Relaxed structures from a DFT study of N on O's site near the interface of amorphous HfO2 on amorphous InGaZn4O7

They can include metastable forms and reference structures, such as a clean host or a free molecule. Learned potentials proposed many of the starting structures, and made any amorphous part.

A periodic cell (Ga11Hf40In11NO156Zn44, charge +2, net moment 1 μB), relaxed in HSE06:
263
Lattice="11 0 0 0 11 0 0 0 26.5684" pbc="T T T"
O 4.359 8.553 0.085
O 10.956 7.039 0.502
O 2.953 6.4 0.613
In 1.549 2.367 0.936
O 6.748 8.887 0.891
O 9.719 9.406 0.877
Zn 7.307 7.013 1.04
Zn 0.193 10.682 1.078
O 6.156 5.456 1.323
Zn 2.838 8.292 1.376
Zn 5.846 1.692 1.471
O 1.331 4.359 1.478
In 7.975 10.417 1.529
O 5.097 10.879 1.546
O 1.821 9.832 1.692
Zn 4.385 5.904 1.944
O 10.909 1.458 2.05
Zn 10.208 7.817 2.153
O 7.798 1.302 2.286
Zn 3.305 10.907 2.351
Zn 5.523 9.076 2.473
O 2.622 1.714 2.599
O 5.367 3.134 2.634
O 8.881 3.919 2.662
Zn 6.9 4.242 2.698
O 8.462 7.051 2.713
Ga 9.315 2.161 2.775
O 4.22 7.728 2.832
Zn 1.491 5.015 3.259
O 3.464 5.327 3.62
O 0.113 6.366 3.63
O 7.023 9.829 3.568
In 3.751 3.076 3.842
Zn 0.963 1.65 3.866
In 9.094 5.487 4.031
O 10.234 9.002 3.958
Zn 8.15 8.409 4.173
O 3.97 10.43 4.212
Zn 5.808 0.062 4.541
O 9.952 1.608 4.508
O 1.723 3.378 4.469
Ga 3.682 6.99 4.511
O 7.129 4.788 4.618
Ga 0.391 7.785 4.784
O 2.193 8.19 4.785
Zn 10.077 10.682 4.942
O 5.05 1.947 5.115
O 1.237 0.11 5.371
Ga 2.7 9.89 5.357
Zn 6.423 3.247 5.523
O 10.047 4.639 5.75
O 8.18 7.186 5.697
O 4.958 7.352 5.769
Zn 1.041 4.378 6.001
Zn 6.424 6.05 6.022
Zn 9.582 2.748 6.102
O 2.317 5.795 6.304
O 8.87 10.326 6.377
O 6.061 10.793 6.517
N 10.878 7.537 6.611
O 7.788 2.327 6.814
O 5.325 4.396 6.817
Zn 4.761 1.249 6.917
Zn 5.214 8.975 6.935
Ga 1.245 0.989 7.018
O 0.401 2.602 7.035
Zn 8.246 8.648 7.106
O 3.213 9.37 7.123
Ga 7.69 0.479 7.207
In 9.468 6.043 7.262
Zn 2.419 7.462 7.381
Zn 3.661 5.028 7.459
O 0.569 8.119 7.57
O 2.98 1.102 7.673
O 7.555 5.416 7.84
O 6.573 8.429 8.193
O 0.908 10.739 8.375
In 6.542 3.707 8.474
O 5.345 2.051 8.597
O 9.007 7.688 8.676
Zn 0.634 3.528 8.825
O 10.539 5.078 8.757
O 3.542 6.772 8.813
Ga 2.88 10.424 8.807
O 2.575 4.049 8.938
O 8.064 0.138 8.972
Zn 3.424 2.372 9.291
O 4.719 10.3 9.316
In 6.995 6.632 9.426
Zn 4.257 8.302 9.818
In 10.294 8.79 9.775
O 10.775 2.173 9.945
Ga 0.633 0.598 9.996
O 5.47 4.998 9.968
In 6.868 9.645 10.035
Zn 5.367 0.97 10.228
O 2.437 0.798 10.393
Zn 8.255 1.462 10.426
O 7.464 3.225 10.418
In 3.417 5.421 10.42
Ga 10.265 5.816 10.376
O 2.573 9.156 10.383
O 0.301 7.255 10.727
O 5.923 7.816 10.722
O 8.453 6.084 10.89
O 10.848 10.338 10.999
O 4.31 2.378 11.143
O 8.543 8.985 11.242
O 6.834 0.356 11.3
Zn 5.745 3.649 11.422
Zn 8.473 4.3 11.681
O 10.481 4.484 11.661
Zn 1.823 7.916 11.782
Zn 10.756 2.574 11.856
O 2.33 4.537 12.005
In 3.219 10.584 11.995
O 3.661 6.846 12.126
O 5.021 9.672 12.146
Zn 9.254 10.528 12.186
O 9.129 1.536 12.337
Zn 2.774 2.61 12.282
Zn 8.259 7.429 12.392
Ga 5.122 7.916 12.586
O 1.092 1.745 12.971
Zn 0.657 5.27 13.004
Zn 6.184 10.958 13.137
O 5.211 4.137 13.234
O 6.571 7.12 13.41
O 2.09 9.476 13.406
Zn 3.512 5.166 13.526
O 1.21 7.047 13.48
O 8.248 4.114 13.577
O 4.113 0.667 13.667
Zn 0.767 10.903 13.748
O 9.408 6.694 13.816
Ga 8.384 2.284 13.914
O 10.057 9.958 13.893
O 6.643 1.76 13.998
Zn 6.567 5.189 13.993
Zn 10.642 8.085 14.211
O 2.978 3.115 14.277
O 7.149 9.737 14.383
O 4.528 8.363 14.536
O 10.979 4.2 14.577
Hf 4.878 2.395 14.724
Hf 2.503 7.875 14.896
Hf 1.198 2.643 15.003
Hf 9.299 5.27 15.244
Zn 4.222 10.326 15.19
O 9.478 1.607 15.258
O 3.024 5.956 15.294
O 1.246 0.681 15.487
Hf 6.575 7.964 15.476
Hf 8.761 10.363 15.499
O 7.301 5.993 15.611
O 0.719 8.178 15.927
O 5.034 3.994 16.016
O 4.775 1.013 16.221
O 8.157 3.843 16.206
O 8.49 8.433 16.165
O 3 9.253 16.514
O 7.587 0.571 16.621
O 1.865 3.409 16.746
O 10.275 10.073 16.828
O 5.395 6.742 16.936
O 5.788 9.298 16.881
O 9.851 6.109 16.957
Hf 3.333 4.889 17.06
Hf 1.315 10.382 17.05
Hf 8.734 2.205 17.239
Hf 6.581 4.839 17.328
Hf 10.255 8.016 17.483
Hf 5.846 0.229 17.724
O 10.223 3.632 18.026
Hf 4.431 8.072 18.051
O 1.863 0.882 18.155
O 2.954 6.554 18.19
O 7.204 2.961 18.32
O 10.11 1.155 18.371
O 4.817 4.478 18.445
Hf 0.847 2.499 18.58
O 0.751 9.156 18.632
O 7.669 5.961 18.679
O 8.915 8.7 18.937
O 4.556 10.036 18.884
O 7.387 0.332 19.096
O 0.115 6.67 19.123
O 5.09 1.627 19.233
O 2.243 4.026 19.158
Hf 9.514 5.203 19.175
Hf 9.239 10.705 19.592
O 5.539 7.579 19.716
Hf 4.163 3.406 20.03
Hf 1.676 5.768 20.147
Hf 7.625 7.759 20.219
Hf 7.133 2.095 20.346
O 8.596 3.707 20.374
Hf 4.322 0.12 20.548
O 0.544 2.175 20.547
Hf 1.139 9.014 20.562
O 2.615 7.61 20.731
O 2.363 10.562 20.65
O 10.847 4.761 20.771
O 8.891 1.198 20.882
O 8.877 6.463 20.929
O 10.761 10.441 21.01
O 3.307 1.873 21.116
O 5.837 3.537 21.098
O 3.483 5.052 21.193
O 8.251 9.578 21.245
O 6.082 0.623 21.473
Hf 9.886 2.815 21.621
Hf 4.642 7.413 21.624
O 4.67 9.495 21.8
Hf 1.565 1.002 21.884
O 10.914 7.975 22.003
O 6.649 8.009 22.091
O 1.329 5.889 22.319
Hf 10.096 5.954 22.496
O 5.689 5.928 22.607
O 7.777 2.598 22.656
Hf 6.532 10.06 22.667
Hf 9.845 9.879 22.841
O 1.513 9.677 22.909
O 10.806 1.183 22.996
O 1.647 3.129 22.966
Hf 6.455 4.115 22.999
Hf 2.847 4.611 23.113
O 10.224 3.988 23.241
O 3.539 7.293 23.332
O 8.181 5.492 23.423
Hf 1.499 7.669 23.422
O 8.229 10.894 23.536
O 2.484 0.91 23.72
O 4.537 3.497 23.658
O 8.81 8.249 23.725
Hf 7.05 7.111 24.052
O 5.667 0.614 24.247
O 10.906 6.724 24.415
O 6.013 8.915 24.451
Hf 0.404 2.474 24.593
Hf 7.67 1.482 24.664
O 10.732 9.661 24.713
O 2.396 5.642 24.815
Hf 4.027 1.86 24.883
Zn 9.038 4.162 24.915
Hf 1.808 10.412 24.904
O 7.116 3.556 24.972
O 9.452 2.082 25.152
O 5.577 6.095 25.224
O 2.119 8.412 25.228
Hf 3.869 7.109 25.421
O 2.3 2.87 25.618
Hf 9.838 8.06 25.613
O 10.87 4.123 25.754
O 3.601 10.994 25.78
O 8.166 6.986 25.854
O 0.801 0.808 26.038
Hf 5.49 10.148 26.064
O 7.226 0.327 26.301
Zn 5.861 4.355 26.271
O 5.061 2.556 26.423
Hf 1.093 5.534 26.436

A periodic cell (Ga11Hf40In11NO156Zn44, charge +2, net moment 1 μB), relaxed in HSE06:
263
Lattice="11 0 0 0 11 0 0 0 26.5684" pbc="T T T"
O 4.353 8.551 0.129
O 10.961 7.037 0.518
O 2.925 6.413 0.63
In 1.507 2.391 0.862
O 6.749 8.88 0.914
O 9.707 9.411 0.901
Zn 7.298 7.013 1.028
Zn 0.174 10.69 1.064
O 6.151 5.472 1.324
Zn 5.881 1.676 1.386
O 1.31 4.363 1.437
Zn 2.797 8.293 1.374
In 7.965 10.415 1.534
O 5.101 10.875 1.551
O 1.793 9.838 1.716
Zn 4.394 5.969 1.918
O 10.897 1.464 2.052
Zn 10.2 7.847 2.121
Zn 3.296 10.939 2.269
O 7.793 1.274 2.351
O 2.615 1.752 2.519
Zn 5.49 9.072 2.464
O 5.428 3.117 2.574
O 8.884 3.92 2.62
Zn 6.912 4.269 2.663
O 8.472 7.069 2.727
Ga 9.308 2.162 2.759
O 4.181 7.742 2.872
Zn 1.521 5.035 3.18
O 3.485 5.316 3.573
O 0.143 6.384 3.591
O 6.987 9.819 3.601
In 3.762 3.106 3.704
Zn 0.979 1.696 3.791
In 9.151 5.484 3.948
O 10.204 9.031 3.972
Zn 8.149 8.42 4.161
O 3.952 10.551 4.176
O 1.741 3.404 4.436
Zn 5.804 0.123 4.467
O 9.946 1.681 4.513
Ga 3.623 6.96 4.537
O 7.176 4.882 4.588
Ga 0.388 7.811 4.729
O 2.168 8.25 4.759
Zn 10.111 10.745 4.89
O 5.101 2.037 5.009
O 1.21 0.185 5.301
Ga 2.683 9.96 5.278
Zn 6.435 3.348 5.455
O 10.07 4.756 5.737
O 8.162 7.275 5.768
O 4.931 7.405 5.764
Zn 1.104 4.473 5.929
Zn 6.426 6.145 5.979
Zn 9.616 2.861 6.055
O 2.442 5.882 6.175
O 8.908 10.437 6.359
O 6.041 10.912 6.54
N 10.879 7.549 6.568
Zn 4.648 1.398 6.732
O 7.814 2.453 6.796
O 5.417 4.492 6.794
Ga 1.202 1.136 6.91
Zn 5.253 9.028 6.883
O 0.402 2.768 7.02
O 3.251 9.477 7.027
Ga 7.725 0.604 7.071
Zn 8.303 8.746 7.093
In 9.405 6.112 7.235
Zn 2.638 7.543 7.312
Zn 3.732 5.098 7.438
O 0.714 8.069 7.436
O 2.935 1.174 7.546
O 7.569 5.551 7.983
O 6.601 8.455 8.16
O 0.76 10.909 8.25
O 5.272 2.161 8.45
In 6.597 3.749 8.446
O 3.728 6.769 8.73
Ga 2.749 10.479 8.687
Zn 0.616 3.755 8.807
O 10.514 5.33 8.79
O 9.132 8.335 8.848
O 7.834 0.328 8.94
O 2.573 4.155 8.858
Zn 5.872 0.527 9.193
Zn 3.382 2.414 9.221
In 0.051 8.899 9.363
In 6.653 6.62 9.514
O 4.466 10.28 9.452
O 2.158 8.985 9.768
Ga 0.604 0.784 9.943
Zn 4.19 8.345 9.875
In 7.575 9.393 9.915
O 10.934 2.429 10.018
O 5.404 4.985 9.978
O 2.427 0.772 10.198
O 7.443 3.358 10.431
In 3.372 5.422 10.414
Ga 10.123 6.029 10.422
Zn 7.994 1.535 10.662
O 10.702 10.456 10.729
O 0.187 7.406 10.839
O 6.002 8.127 10.765
O 8.314 6.313 10.901
O 6.354 0.551 11.139
O 4.048 2.588 11.067
In 4.19 0.439 11.441
Zn 5.683 3.549 11.4
O 3.687 7.23 11.627
Zn 1.869 7.985 11.591
Zn 8.391 4.508 11.739
O 10.409 4.714 11.718
Zn 10.713 2.798 11.917
O 8.159 9.422 11.876
O 2.331 4.781 12.142
Zn 9.597 10.651 12.239
O 9.095 1.62 12.284
Zn 2.687 2.721 12.487
Zn 8.197 7.569 12.553
Ga 5.077 8.02 12.624
O 4.793 9.839 12.626
Zn 6.662 10.65 12.903
Zn 0.608 5.635 13.036
O 0.956 2.012 13.173
O 5.209 4.111 13.197
O 3.818 1.132 13.393
O 6.463 7.078 13.414
O 1.421 7.487 13.421
O 8.216 4.153 13.616
Zn 3.537 5.066 13.694
O 9.488 6.799 13.812
O 6.617 1.62 13.851
Ga 8.306 2.312 13.897
O 10.233 10.09 13.944
Zn 0.811 0.272 14.14
Zn 6.499 5.149 14.099
Zn 10.732 8.216 14.242
O 3.015 3.272 14.487
O 7.182 9.629 14.464
Zn 4.056 10.408 14.527
O 0.015 4.524 14.644
O 4.493 8.299 14.621
Hf 4.917 2.306 14.707
O 2.115 9.999 14.887
O 9.332 1.563 15.21
Hf 1.205 2.995 15.18
Hf 2.506 7.892 15.214
Hf 9.286 5.408 15.342
O 3.04 5.938 15.335
Hf 6.538 7.948 15.539
Hf 8.802 10.328 15.519
O 7.282 6.011 15.665
O 0.955 1.194 15.92
O 4.792 0.753 16.01
O 5.21 3.916 15.971
O 0.618 7.755 15.974
O 8.259 3.862 16.237
O 8.532 8.381 16.197
O 10.437 9.979 16.635
O 7.616 0.469 16.671
O 1.942 3.603 16.941
O 5.237 6.54 16.988
O 2.922 8.83 17.022
O 5.879 9.107 17.049
Hf 1.438 10.406 17.004
Hf 3.512 4.936 17.082
Hf 8.804 2.155 17.217
O 9.789 6.042 17.157
Hf 6.634 4.729 17.393
Hf 10.269 8.004 17.505
Hf 5.832 0.109 17.694
O 10.265 3.532 18.066
O 2.041 0.799 18.237
Hf 4.423 7.979 18.159
O 10.115 1.015 18.341
O 7.243 2.851 18.287
O 2.972 6.332 18.423
O 4.873 4.281 18.471
Hf 0.918 2.381 18.571
O 0.661 9.241 18.582
O 7.649 5.872 18.75
O 4.605 9.949 18.917
O 8.895 8.662 18.962
O 7.354 0.217 19.114
O 5.086 1.532 19.224
Hf 9.54 5.157 19.206
O 0.192 6.738 19.258
O 2.219 3.814 19.419
Hf 9.235 10.646 19.614
O 5.58 7.478 19.808
Hf 4.143 3.273 20.076
Hf 1.748 5.677 20.172
Hf 7.125 2.002 20.318
Hf 7.638 7.704 20.261
O 8.591 3.631 20.363
O 0.523 2.02 20.53
Hf 1.074 8.855 20.465
Hf 4.32 0.004 20.567
O 2.363 10.378 20.654
O 10.849 4.688 20.79
O 2.628 7.568 20.799
O 8.879 1.134 20.886
O 8.903 6.399 20.951
O 10.783 10.346 21.021
O 5.849 3.43 21.121
O 3.309 1.717 21.165
O 3.564 5.034 21.239
O 8.268 9.517 21.296
O 6.088 0.55 21.485
Hf 9.908 2.749 21.596
Hf 4.663 7.323 21.665
O 4.692 9.417 21.839
Hf 1.54 0.825 21.856
O 10.915 7.915 22.038
O 6.674 7.943 22.143
O 1.353 5.838 22.345
Hf 10.133 5.888 22.5
O 7.816 2.526 22.701
O 5.723 5.864 22.685
Hf 6.547 10.003 22.687
O 1.659 3.109 22.926
Hf 9.868 9.826 22.858
O 10.791 1.115 22.983
Hf 6.48 4.035 22.997
O 1.463 9.67 22.965
Hf 2.871 4.559 23.134
O 10.249 3.909 23.24
O 3.569 7.292 23.376
Hf 1.537 7.645 23.404
O 8.224 5.434 23.454
O 4.562 3.431 23.644
O 8.24 10.824 23.581
O 2.414 0.889 23.745
O 8.839 8.185 23.75
Hf 7.07 7.046 24.075
O 5.672 0.557 24.267
Hf 0.428 2.444 24.525
O 10.962 6.681 24.454
O 6.03 8.861 24.496
Hf 7.703 1.451 24.649
O 2.449 5.614 24.831
O 10.707 9.662 24.774
Hf 4.016 1.813 24.856
Zn 9.051 4.108 24.918
Hf 1.78 10.38 24.935
O 7.11 3.513 24.99
O 9.473 2.045 25.16
O 2.109 8.38 25.241
O 5.583 6.086 25.282
Hf 3.882 7.107 25.442
O 2.306 2.861 25.558
Hf 9.853 8.025 25.607
O 10.895 4.082 25.744
O 3.595 10.96 25.783
O 8.187 6.947 25.883
O 0.802 0.804 26.066
Hf 5.491 10.13 26.054
Zn 5.833 4.333 26.261
O 7.193 0.363 26.351
O 5.006 2.553 26.408
Hf 1.081 5.546 26.376

A periodic cell (Ga11Hf40In11NO156Zn44, charge +1), relaxed in HSE06:
263
Lattice="11 0 0 0 11 0 0 0 26.5684" pbc="T T T"
O 4.339 8.55 0.128
O 10.953 7.047 0.526
O 2.917 6.41 0.625
In 1.506 2.399 0.866
O 6.727 8.879 0.911
O 9.689 9.415 0.883
Zn 7.298 7.013 1.036
Zn 0.15 10.701 1.045
O 6.13 5.479 1.317
Zn 5.869 1.672 1.399
O 1.296 4.372 1.446
Zn 2.781 8.288 1.389
In 7.948 10.408 1.546
O 5.085 10.873 1.55
O 1.784 9.851 1.661
Zn 4.378 5.972 1.939
O 10.893 1.474 2.021
Zn 10.217 7.862 2.158
O 7.794 1.286 2.322
Zn 3.278 10.928 2.284
O 2.61 1.746 2.515
Zn 5.462 9.057 2.468
O 5.406 3.125 2.56
O 8.879 3.939 2.594
Ga 9.307 2.184 2.732
Zn 6.904 4.266 2.651
O 8.459 7.075 2.698
O 4.133 7.744 2.88
Zn 1.48 5.05 3.202
O 3.457 5.311 3.568
O 0.115 6.402 3.631
O 6.965 9.823 3.582
In 3.751 3.108 3.707
Zn 0.974 1.687 3.79
O 10.185 9.031 3.928
In 9.123 5.502 3.956
Zn 8.113 8.414 4.155
O 3.92 10.521 4.182
O 1.738 3.39 4.423
Zn 5.77 0.089 4.487
O 9.96 1.677 4.467
O 7.159 4.854 4.562
Ga 3.571 6.939 4.572
Ga 0.3 7.808 4.849
O 2.107 8.22 4.792
Zn 10.13 10.742 4.835
O 5.086 2.026 5.005
O 1.21 0.165 5.31
Ga 2.671 9.912 5.311
Zn 6.428 3.336 5.46
O 10.082 4.666 5.686
O 8.171 7.227 5.699
O 4.94 7.387 5.724
Zn 1.108 4.433 5.931
Zn 9.61 2.798 6.046
Zn 6.457 6.16 5.954
O 2.446 5.846 6.161
O 8.952 10.505 6.328
O 6.029 10.88 6.538
N 10.662 7.723 6.621
Zn 4.65 1.369 6.729
O 7.801 2.423 6.782
O 5.448 4.514 6.794
Ga 1.2 1.097 6.929
Zn 5.285 8.954 6.901
O 0.401 2.73 7.025
Zn 8.855 8.705 7.011
O 3.257 9.434 7.048
Ga 7.706 0.567 7.067
In 9.499 6.029 7.183
Zn 3.76 5.113 7.432
Zn 2.495 7.486 7.368
O 2.943 1.147 7.545
O 0.683 8.036 7.568
O 7.665 5.497 7.981
O 6.588 8.367 8.188
O 0.781 10.9 8.296
O 5.279 2.175 8.433
In 6.631 3.743 8.429
O 3.694 6.748 8.728
Ga 2.781 10.451 8.686
Zn 0.639 3.707 8.813
O 2.587 4.136 8.847
O 10.539 5.272 8.8
O 7.824 0.34 8.943
O 9.141 8.415 8.942
Zn 5.871 0.56 9.21
Zn 3.401 2.408 9.213
In 0.097 8.881 9.404
In 6.699 6.612 9.463
O 4.505 10.275 9.453
Zn 4.225 8.318 9.837
O 2.227 8.984 9.83
In 7.534 9.383 9.861
Ga 0.65 0.758 9.987
O 10.95 2.392 10.037
O 5.428 4.992 9.955
O 2.475 0.775 10.195
O 7.455 3.357 10.435
In 3.383 5.407 10.404
Ga 10.144 6.013 10.405
Zn 8.002 1.535 10.661
O 5.998 8.091 10.779
O 10.849 10.412 10.845
O 8.336 6.317 10.893
O 0.235 7.355 10.863
O 4.053 2.609 11.071
O 6.337 0.602 11.16
In 4.193 0.437 11.446
Zn 5.693 3.56 11.386
Zn 1.912 7.994 11.603
Zn 8.395 4.516 11.731
O 10.405 4.703 11.723
O 3.701 7.17 11.672
O 8.13 9.447 11.848
Zn 10.713 2.793 11.921
O 2.32 4.771 12.133
Zn 9.591 10.634 12.222
O 9.097 1.612 12.289
Zn 2.691 2.73 12.482
Zn 8.204 7.585 12.519
Ga 5.109 8.013 12.573
O 4.795 9.83 12.628
Zn 6.669 10.645 12.884
Zn 0.614 5.648 13.007
O 0.962 2.016 13.18
O 5.214 4.124 13.193
O 3.821 1.134 13.399
O 6.477 7.099 13.422
O 1.429 7.499 13.431
O 8.221 4.162 13.615
Zn 3.536 5.09 13.667
O 9.481 6.817 13.808
O 6.62 1.633 13.866
Ga 8.307 2.317 13.892
O 10.224 10.097 13.95
Zn 0.808 0.274 14.134
Zn 6.503 5.167 14.084
Zn 10.738 8.223 14.239
O 3.018 3.289 14.484
O 7.179 9.647 14.468
Zn 4.069 10.408 14.526
O 0.02 4.537 14.642
Hf 4.917 2.316 14.703
O 4.503 8.32 14.654
O 2.118 10.012 14.892
O 9.331 1.578 15.213
Hf 1.207 3.003 15.171
Hf 2.518 7.905 15.21
Hf 9.284 5.417 15.325
O 3.048 5.949 15.326
Hf 6.532 7.962 15.531
Hf 8.8 10.339 15.518
O 7.278 6.022 15.661
O 0.954 1.205 15.921
O 4.793 0.767 16.016
O 5.207 3.924 15.976
O 0.625 7.782 15.981
O 8.257 3.876 16.24
O 8.532 8.395 16.198
O 10.43 9.996 16.647
O 7.616 0.482 16.676
O 1.944 3.608 16.939
O 5.237 6.546 16.993
O 2.92 8.84 17.031
Hf 1.434 10.41 17
Hf 3.514 4.942 17.069
O 9.786 6.052 17.144
O 5.883 9.114 17.058
Hf 8.801 2.168 17.214
Hf 6.632 4.743 17.387
Hf 10.264 8.012 17.499
Hf 5.832 0.116 17.692
O 10.264 3.544 18.065
O 2.035 0.802 18.239
Hf 4.42 7.987 18.157
O 10.109 1.031 18.345
O 7.24 2.862 18.287
O 2.968 6.334 18.417
O 4.87 4.292 18.471
Hf 0.916 2.388 18.564
O 0.657 9.244 18.588
O 7.649 5.884 18.748
O 4.603 9.958 18.921
O 8.893 8.671 18.964
O 7.35 0.225 19.118
O 5.083 1.541 19.224
Hf 9.538 5.167 19.2
O 0.182 6.733 19.248
O 2.212 3.819 19.42
Hf 9.232 10.655 19.613
O 5.576 7.486 19.809
Hf 4.139 3.285 20.073
Hf 1.744 5.685 20.164
Hf 7.122 2.013 20.317
Hf 7.634 7.714 20.261
O 8.587 3.641 20.362
O 0.519 2.03 20.528
Hf 1.074 8.87 20.471
Hf 4.318 0.016 20.567
O 2.36 10.391 20.657
O 10.843 4.696 20.79
O 2.626 7.576 20.788
O 8.875 1.144 20.886
O 8.897 6.408 20.951
O 10.778 10.357 21.024
O 5.844 3.44 21.121
O 3.305 1.729 21.163
O 3.556 5.04 21.237
O 8.265 9.526 21.296
O 6.085 0.558 21.484
Hf 9.904 2.759 21.594
Hf 4.657 7.334 21.666
O 4.686 9.428 21.841
Hf 1.536 0.839 21.856
O 10.908 7.922 22.036
O 6.668 7.955 22.143
O 1.346 5.846 22.34
Hf 10.126 5.895 22.5
O 7.808 2.537 22.698
O 5.72 5.872 22.673
Hf 6.541 10.014 22.691
O 1.653 3.114 22.929
Hf 9.862 9.832 22.861
O 10.788 1.124 22.983
Hf 6.474 4.045 22.998
O 1.461 9.671 22.963
Hf 2.863 4.569 23.133
O 10.241 3.919 23.238
O 3.558 7.287 23.373
Hf 1.523 7.647 23.411
O 8.216 5.443 23.452
O 4.554 3.441 23.643
O 8.236 10.837 23.578
O 2.416 0.89 23.739
O 8.827 8.2 23.755
Hf 7.062 7.056 24.075
O 5.669 0.564 24.257
Hf 0.423 2.447 24.531
O 10.946 6.69 24.455
O 6.022 8.868 24.494
Hf 7.692 1.455 24.658
O 2.429 5.618 24.829
O 10.706 9.661 24.77
Hf 4.014 1.817 24.854
Zn 9.046 4.115 24.917
Hf 1.779 10.385 24.935
O 7.106 3.522 24.99
O 9.464 2.053 25.158
O 2.104 8.383 25.238
O 5.571 6.085 25.268
Hf 3.871 7.106 25.445
O 2.307 2.864 25.561
Hf 9.839 8.036 25.623
O 10.891 4.087 25.743
O 3.593 10.964 25.776
O 8.175 6.95 25.878
O 0.794 0.816 26.044
Hf 5.483 10.128 26.063
O 7.19 0.351 26.343
Zn 5.826 4.337 26.267
O 5.014 2.546 26.4
Hf 1.07 5.554 26.389
